DFT results

Crystal, Space group, Functional, Remark, Enthalpy of mixing ΔH_mix from the Cm end members Cd4HgS2Se3 and Cd4HgS2Te3 [meV/atom]
Cd4HgS2Te2Se, "Cm, monoclinic", hybrid DFT (HSE06), doubtful: it includes the strain energy of another functional's geometry, -0.079
Cd4HgS2TeSe2, "Cm, monoclinic", hybrid DFT (HSE06), doubtful: it includes the strain energy of another functional's geometry, 8.846